First-principles data

| formula | space group | system | functional | remark | result |
|---|---|---|---|---|---|
| Ga$_3$BN$_3$P | P3m1, #156 | point defect B$_{P}^{0}$, 32-atom cell, μ$_i$ = μ$_i$(pure element) | r2SCAN meta-GGA | doubtful | ΔE$_f$ 3.14 eV |
| AgAl$_3$As$_2$Se$_2$ | P-4m2, #115 | - | r2SCAN+rVV10 | - | E$_f$ -0.64 eV atom⁻¹ |
| LaRuSn (001) | C2/m, #12 | film thickness 14.9 Å | DFT (PBEsol) | - | density of states within about 0.2 eV of the Fermi energy 0.537 states/eV per atom |
| In2GaAl3As6 | P1 | Zn substituting for Al (site 2 of 3), 1 in 12 | DFT (PBEsol) | - | calculated largest energy gap near the Fermi level 0.635 eV; calculated E$_{gap}$ (HOMO-LUMO) 0.000 eV |